DFT results

Compound	Space group	System	Theory	Surface energy γ [J/m2]
HfPdCuIn	F-43m	(110) surface, 9.1 Å film	PBEsol	1.68